Formula  Symmetry  Functional  Electron effective mass [m_e]
ZrOTe  P4/nmm  PBEsol  0.98
BaAg₂SiS₂Te₂  C2  r2SCAN  0.49